## ruthenium bismuth arsenide (RuBiAs) [P2$_1$/c, No. 14], (010) surface, film thickness 6.4 Å
DFT (PBEsol) results
WF: 4.39 eV